Computed values

Formula; Symmetry; Method; Volume [Å³ per atom]
Mn2S4Zn; Fd-3m; DFT-PBE; 16.8
SnSi3CGe3; Cm; DFT-PBEsol; 19.7
Fe5Co2; C2/m; PET-OMat-S (machine-learned potential); 11.5
BrCl2ISr2; R3m; DFT-PBE; 35.6
As2B6N3P; P31m; GFN1-xTB (tight binding); 9.5
La3LuO14Zr4; R-3m; DFT-PBEsol; 13.7
Cd3MgO4; Amm2; SCAN; 15.7
O4TiZr; Pc; DFT (LDA); 10.5
HfO4Ti; P-421m; DFT-PBE; 11.7
GeSi3TiZr; C2; DFT-PBE; 16.0
NaBiTe2; R-3m; DFT-PBE; 33.6
GaIn2Sb3; Cc; DFT-PBE; 34.2